With r²SCAN+rVV10 on rescaled r²SCAN geometries, we obtain for N migration by the interstitial mechanism in TaC [Fm-3m] (remark: not checked against measurements) a 3D migration energy barrier Em without zero-point correction of 1.07 eV and an Em for 3D diffusion (incl. r2SCAN ZPE) of 1.02 eV.

Calculations on the reaction O-H* + RuCpEt(CO)2 → O-Ru(C5H5)(CO)2* + C2H6 (RuCpEt(CO)2 = dicarbonyl(cyclopentadienyl)(ethyl)ruthenium) on β-phase Si3N4(0001) covered by 6.0 OH and 6.0 NH per nm² (at a gas pressure of 10 Pa, in a 1.50 nm² simulation cell) with transition-state theory on r²SCAN+rVV10 (remark: this method missed its lab check on sticking probabilities; the slab has a lower form) yield a log10 of the net rate per site in s⁻¹ at 150 °C, for this reaction in the absence of competing ones of -8.7, a log10 of the net rate per site in s⁻¹ at 250 °C, for this reaction in the absence of competing ones of -7.2, a log10 of the net rate per site in s⁻¹ at 350 °C, for this reaction in the absence of competing ones of -6.3 and a log10 of the net rate per site in s⁻¹ at 450 °C, for this reaction in the absence of competing ones of -5.5.